Calculated properties

O vacancy holding two H in amorphous Ga-Zn oxide (Ga:Zn = 1:5), per-site values, averaged | HSE06 (remark: a learned potential made the glass; not checked against measurements) | reaction energy per H of filling the vacancy from H2 gas (negative if favourable) (charge 0 when empty and 0 when filled, Fermi level at the conduction band minimum): -0.10 eV | reaction energy per H of filling the vacancy from H2 gas (negative if favourable) (charge +2 when empty and 0 when filled, Fermi level at the conduction band minimum): -0.53 eV